Computed values

According to RPBE at r²SCAN's lattice, a Si–Si defect pair (Si(Al)–Si(Al)) in theta-Al2O3 (space group C2/m, #12) (charge 0, Cs symmetry, atom: the other of the defect's two Si, with 4 O and 1 Si as neighbours) has a highest single-atom vibrational wavenumber with all other atoms frozen of 549 cm^-1.

At the RPBE at r²SCAN's lattice level, N on C's site next to Si on C's site in 4H-SiC (space group P63mc) (4H polytype, charge -1, Cs symmetry, atom: the defect's N, with 4 Si as neighbours) (remark: the structure may be metastable in r2SCAN; may depend on the cell's size and k-points) shows a highest single-atom vibrational wavenumber with all other atoms frozen of 682 cm^-1.

According to RPBE at r²SCAN's lattice, an Au–Li defect pair (Au(Si)–Li(i)) in Si-I (charge -1, Cs but nearly C3v symmetry, atom: the defect's Li, with 1 Au and 9 Si as neighbours) has a highest single-atom vibrational wavenumber in a 64-site cell with one k-point and all other atoms frozen of 450 cm^-1.

At the DFT (r2SCAN) level, a Si–vacancy defect pair (Si(Y)–V(O)) in cubic O3Y2 (space group Ia-3, #206) (charge +1, C1 symmetry, atom: the defect's Si, with 3 O as neighbours) shows a highest single-atom vibrational wavenumber with all other atoms frozen of 475 cm^-1, an Einstein wavenumber along the intermediate principal axis (all other atoms fixed) of 453 cm^-1 and an Einstein-oscillator wavenumber ν̃_E for one atom vibrating along its axis of smallest force constant in an otherwise rigid lattice of 402 cm^-1.